Relaxed structures from a DFT study of these cases, among others:
- a parallel bilayer of CdI2-type ZnBr2 in AbC AbC stacking; sites lettered from the bottom, anions in capitals
- a parallel bilayer of CdI2-type ZnBr2 in AbC BcA stacking; sites lettered from the bottom, anions in capitals
- a parallel bilayer of CdI2-type ZnBr2 midway between AbC AbC and AbC BcA stacking; sites lettered from the bottom, anions in capitals
- a parallel bilayer of CdI2-type ZnBr2 in AbC CaB stacking; sites lettered from the bottom, anions in capitals
- a parallel bilayer of CdI2-type ZnBr2 sliding from AbC AbC to AbC BcA stacking; sites lettered from the bottom, anions in capitals
- a parallel bilayer of CdI2-type ZnBr2 with its upper layer shifted 1/6 of the cell's long diagonal from AbC CaB stacking; sites lettered from the bottom, anions in capitals
- a parallel bilayer of CdI2-type ZnBr2 with its upper layer shifted 5/12 of the cell's long diagonal from AbC CaB stacking; sites lettered from the bottom, anions in capitals
- a parallel bilayer of CdI2-type ZnBr2 with its upper layer shifted 7/12 of the cell's long diagonal from AbC CaB stacking; sites lettered from the bottom, anions in capitals

They can include metastable forms, forms that only their symmetry keeps from distorting, and reference structures, such as a clean host or a free molecule. Many lattices were held, and may come from another functional.

A free-standing sheet (4 Br and 2 Zn atoms), relaxed in r2SCAN+rVV10:
6
Lattice="3.225 -1.862 0 3.225 1.862 0 0 0 24" pbc="T T F"
Br 0 0 7.109
Zn 2.15 0 8.589
Br 4.3 0 10.07
Br 4.3 0 13.93
Zn 0 0 15.411
Br 2.15 0 16.891

A free-standing sheet (4 Br and 2 Zn atoms), relaxed in r2SCAN+rVV10 with the layers' lateral shift held:
6
Lattice="3.225 -1.862 0 3.225 1.862 0 0 0 24" pbc="T T F"
Br 0.01 0 7.232
Zn 2.158 0 8.712
Br 4.282 0 10.193
Br 5.393 0 13.807
Zn 1.067 0 15.288
Br 3.215 0 16.768

A free-standing sheet (4 Br and 2 Zn atoms), relaxed in r2SCAN+rVV10:
6
Lattice="3.225 -1.862 0 3.225 1.862 0 0 0 24" pbc="T T F"
Br 0 0 7.394
Zn 2.15 0 8.874
Br 4.3 0 10.354
Br 0 0 13.646
Zn 2.15 0 15.126
Br 4.3 0 16.606

A free-standing sheet (4 Br and 2 Zn atoms), relaxed in r2SCAN+rVV10 with the layers' lateral shift held:
6
Lattice="3.225 -1.862 0 3.225 1.862 0 0 0 24" pbc="T T F"
Br 6.445 0 7.367
Zn 2.145 0 8.847
Br 4.31 0 10.327
Br 0.527 0 13.673
Zn 2.692 0 15.153
Br 4.843 0 16.633

A free-standing sheet (4 Br and 2 Zn atoms), relaxed in r2SCAN+rVV10 with the layers' lateral shift held:
6
Lattice="3.225 -1.862 0 3.225 1.862 0 0 0 24" pbc="T T F"
Br 6.448 0 7.345
Zn 2.149 0 8.825
Br 4.304 0 10.304
Br 1.071 0 13.696
Zn 3.226 0 15.175
Br 5.377 0 16.655

A free-standing sheet (4 Br and 2 Zn atoms), relaxed in r2SCAN+rVV10 with the layers' lateral shift held:
6
Lattice="3.225 -1.862 0 3.225 1.862 0 0 0 24" pbc="T T F"
Br 0.002 0 7.36
Zn 2.151 0 8.84
Br 4.297 0 10.319
Br 1.615 0 13.681
Zn 3.762 0 15.16
Br 5.91 0 16.64

A free-standing sheet (4 Br and 2 Zn atoms), relaxed in r2SCAN+rVV10:
6
Lattice="3.225 -1.862 0 3.225 1.862 0 0 0 24" pbc="T T F"
Br 0 0 7.389
Zn 2.15 0 8.869
Br 4.3 0 10.348
Br 2.15 0 13.652
Zn 4.3 0 15.131
Br 0 0 16.611

A free-standing sheet (4 Br and 2 Zn atoms), relaxed in r2SCAN+rVV10 with the layers' lateral shift held:
6
Lattice="3.225 -1.862 0 3.225 1.862 0 0 0 24" pbc="T T F"
Br 6.442 0 7.229
Zn 2.142 0 8.709
Br 4.316 0 10.19
Br 3.209 0 13.81
Zn 5.383 0 15.291
Br 1.083 0 16.771

A free-standing sheet (2 Br and 1 Zn atoms), relaxed in r2SCAN+rVV10:
3
Lattice="3.225 -1.862 0 3.225 1.862 0 0 0 24" pbc="T T F"
Br 0 0 10.52
Zn 2.15 0 12
Br 4.3 0 13.48

A free-standing sheet (4 Br and 2 Zn atoms), relaxed in rev-vdW-DF2:
6
Lattice="3.2427 -1.8722 0 3.2427 1.8722 0 0 0 24" pbc="T T F"
Br 0 0 7.108
Zn 2.162 0 8.602
Br 4.324 0 10.096
Br 4.324 0 13.904
Zn 0 0 15.398
Br 2.162 0 16.892

A free-standing sheet (4 Br and 2 Zn atoms), relaxed in rev-vdW-DF2 with the layers' lateral shift held:
6
Lattice="3.2427 -1.8722 0 3.2427 1.8722 0 0 0 24" pbc="T T F"
Br 0.014 0 7.231
Zn 2.168 0 8.724
Br 4.304 0 10.218
Br 5.424 0 13.782
Zn 1.075 0 15.276
Br 3.229 0 16.769

A free-standing sheet (4 Br and 2 Zn atoms), relaxed in rev-vdW-DF2:
6
Lattice="3.2427 -1.8722 0 3.2427 1.8722 0 0 0 24" pbc="T T F"
Br 0 0 7.389
Zn 2.162 0 8.882
Br 4.324 0 10.376
Br 0 0 13.624
Zn 2.162 0 15.118
Br 4.324 0 16.611

A free-standing sheet (4 Br and 2 Zn atoms), relaxed in rev-vdW-DF2 with the layers' lateral shift held:
6
Lattice="3.2427 -1.8722 0 3.2427 1.8722 0 0 0 24" pbc="T T F"
Br 6.478 0 7.365
Zn 2.158 0 8.858
Br 4.335 0 10.352
Br 0.529 0 13.648
Zn 2.706 0 15.142
Br 4.871 0 16.635

A free-standing sheet (4 Br and 2 Zn atoms), relaxed in rev-vdW-DF2 with the layers' lateral shift held:
6
Lattice="3.2427 -1.8722 0 3.2427 1.8722 0 0 0 24" pbc="T T F"
Br 6.483 0 7.331
Zn 2.161 0 8.824
Br 4.328 0 10.319
Br 1.077 0 13.681
Zn 3.244 0 15.176
Br 5.407 0 16.669

A free-standing sheet (4 Br and 2 Zn atoms), relaxed in rev-vdW-DF2 with the layers' lateral shift held:
6
Lattice="3.2427 -1.8722 0 3.2427 1.8722 0 0 0 24" pbc="T T F"
Br 0.002 0 7.358
Zn 2.162 0 8.852
Br 4.321 0 10.344
Br 1.623 0 13.656
Zn 3.783 0 15.148
Br 5.943 0 16.642

A free-standing sheet (4 Br and 2 Zn atoms), relaxed in rev-vdW-DF2:
6
Lattice="3.2427 -1.8722 0 3.2427 1.8722 0 0 0 24" pbc="T T F"
Br 0 0 7.38
Zn 2.162 0 8.873
Br 4.324 0 10.366
Br 2.162 0 13.634
Zn 4.324 0 15.127
Br 0 0 16.62

A free-standing sheet (4 Br and 2 Zn atoms), relaxed in rev-vdW-DF2 with the layers' lateral shift held:
6
Lattice="3.2427 -1.8722 0 3.2427 1.8722 0 0 0 24" pbc="T T F"
Br 6.475 0 7.227
Zn 2.156 0 8.721
Br 4.34 0 10.214
Br 3.227 0 13.786
Zn 5.41 0 15.279
Br 1.092 0 16.773

A free-standing sheet (4 Br and 2 Zn atoms), relaxed in optB86b-vdW:
6
Lattice="3.2341 -1.8672 0 3.2341 1.8672 0 0 0 24" pbc="T T F"
Br 0 0 7.112
Zn 2.156 0 8.606
Br 4.312 0 10.101
Br 4.312 0 13.899
Zn 0 0 15.394
Br 2.156 0 16.888

A free-standing sheet (4 Br and 2 Zn atoms), relaxed in optB86b-vdW with the layers' lateral shift held:
6
Lattice="3.2341 -1.8672 0 3.2341 1.8672 0 0 0 24" pbc="T T F"
Br 0.014 0 7.233
Zn 2.163 0 8.727
Br 4.291 0 10.223
Br 5.411 0 13.777
Zn 1.072 0 15.273
Br 3.22 0 16.767

A free-standing sheet (4 Br and 2 Zn atoms), relaxed in optB86b-vdW:
6
Lattice="3.2341 -1.8672 0 3.2341 1.8672 0 0 0 24" pbc="T T F"
Br 0 0 7.389
Zn 2.156 0 8.883
Br 4.312 0 10.378
Br 0 0 13.622
Zn 2.156 0 15.117
Br 4.312 0 16.611

A free-standing sheet (4 Br and 2 Zn atoms), relaxed in optB86b-vdW with the layers' lateral shift held:
6
Lattice="3.2341 -1.8672 0 3.2341 1.8672 0 0 0 24" pbc="T T F"
Br 6.461 0 7.364
Zn 2.153 0 8.858
Br 4.323 0 10.352
Br 0.528 0 13.648
Zn 2.699 0 15.142
Br 4.858 0 16.636

A free-standing sheet (4 Br and 2 Zn atoms), relaxed in optB86b-vdW with the layers' lateral shift held:
6
Lattice="3.2341 -1.8672 0 3.2341 1.8672 0 0 0 24" pbc="T T F"
Br 6.465 0 7.335
Zn 2.155 0 8.829
Br 4.317 0 10.324
Br 1.074 0 13.676
Zn 3.236 0 15.171
Br 5.393 0 16.665

A free-standing sheet (4 Br and 2 Zn atoms), relaxed in optB86b-vdW with the layers' lateral shift held:
6
Lattice="3.2341 -1.8672 0 3.2341 1.8672 0 0 0 24" pbc="T T F"
Br 0.002 0 7.359
Zn 2.157 0 8.853
Br 4.31 0 10.347
Br 1.619 0 13.653
Zn 3.773 0 15.147
Br 5.928 0 16.641

A free-standing sheet (4 Br and 2 Zn atoms), relaxed in optB86b-vdW:
6
Lattice="3.2341 -1.8672 0 3.2341 1.8672 0 0 0 24" pbc="T T F"
Br 0 0 7.379
Zn 2.156 0 8.873
Br 4.312 0 10.368
Br 2.156 0 13.632
Zn 4.312 0 15.127
Br 0 0 16.621

A free-standing sheet (4 Br and 2 Zn atoms), relaxed in optB86b-vdW with the layers' lateral shift held:
6
Lattice="3.2341 -1.8672 0 3.2341 1.8672 0 0 0 24" pbc="T T F"
Br 6.457 0 7.229
Zn 2.151 0 8.723
Br 4.329 0 10.218
Br 3.217 0 13.782
Zn 5.396 0 15.277
Br 1.089 0 16.771

A free-standing sheet (4 Br and 2 Zn atoms), relaxed in LDA:
6
Lattice="3.1642 -1.8268 0 3.1642 1.8268 0 0 0 24" pbc="T T F"
Br 0 0 7.197
Zn 2.109 0 8.659
Br 4.219 0 10.124
Br 4.219 0 13.876
Zn 0 0 15.341
Br 2.109 0 16.803

A free-standing sheet (4 Br and 2 Zn atoms), relaxed in LDA with the layers' lateral shift held:
6
Lattice="3.1642 -1.8268 0 3.1642 1.8268 0 0 0 24" pbc="T T F"
Br 0.008 0 7.32
Zn 2.113 0 8.783
Br 4.207 0 10.248
Br 5.285 0 13.752
Zn 1.051 0 15.217
Br 3.156 0 16.68

A free-standing sheet (4 Br and 2 Zn atoms), relaxed in LDA:
6
Lattice="3.1642 -1.8268 0 3.1642 1.8268 0 0 0 24" pbc="T T F"
Br 0 0 7.502
Zn 2.109 0 8.965
Br 4.219 0 10.43
Br 0 0 13.57
Zn 2.109 0 15.035
Br 4.219 0 16.498

A free-standing sheet (4 Br and 2 Zn atoms), relaxed in LDA with the layers' lateral shift held:
6
Lattice="3.1642 -1.8268 0 3.1642 1.8268 0 0 0 24" pbc="T T F"
Br 6.323 0 7.47
Zn 2.107 0 8.932
Br 4.227 0 10.397
Br 0.519 0 13.603
Zn 2.639 0 15.068
Br 4.752 0 16.53

A free-standing sheet (4 Br and 2 Zn atoms), relaxed in LDA with the layers' lateral shift held:
6
Lattice="3.1642 -1.8268 0 3.1642 1.8268 0 0 0 24" pbc="T T F"
Br 6.326 0 7.44
Zn 2.109 0 8.903
Br 4.222 0 10.367
Br 1.052 0 13.633
Zn 3.165 0 15.097
Br 5.276 0 16.56

A free-standing sheet (4 Br and 2 Zn atoms), relaxed in LDA with the layers' lateral shift held:
6
Lattice="3.1642 -1.8268 0 3.1642 1.8268 0 0 0 24" pbc="T T F"
Br 0.001 0 7.461
Zn 2.11 0 8.923
Br 4.218 0 10.388
Br 1.583 0 13.612
Zn 3.691 0 15.077
Br 5.8 0 16.539

A free-standing sheet (4 Br and 2 Zn atoms), relaxed in LDA:
6
Lattice="3.1642 -1.8268 0 3.1642 1.8268 0 0 0 24" pbc="T T F"
Br 0 0 7.489
Zn 2.109 0 8.951
Br 4.219 0 10.416
Br 2.109 0 13.584
Zn 4.219 0 15.049
Br 0 0 16.511

A free-standing sheet (4 Br and 2 Zn atoms), relaxed in LDA with the layers' lateral shift held:
6
Lattice="3.1642 -1.8268 0 3.1642 1.8268 0 0 0 24" pbc="T T F"
Br 6.322 0 7.317
Zn 2.106 0 8.78
Br 4.228 0 10.244
Br 3.155 0 13.756
Zn 5.277 0 15.22
Br 1.061 0 16.683

A free-standing sheet (2 Br and 1 Zn atoms), relaxed in LDA:
3
Lattice="3.1642 -1.8268 0 3.1642 1.8268 0 0 0 24" pbc="T T F"
Br 0 0 10.537
Zn 2.109 0 12
Br 4.219 0 13.463

A free-standing sheet (4 Br and 2 Zn atoms), relaxed in r2SCAN+rVV10 with the layers' lateral shift held:
6
Lattice="3.225 -1.862 0 3.225 1.862 0 0 0 24" pbc="T T F"
Br 3.223 1.854 7.291
Zn 2.149 -0.003 8.771
Br 4.303 0.011 10.251
Br 1.072 0.455 13.749
Zn 3.226 0.469 15.229
Br 5.377 0.473 16.709
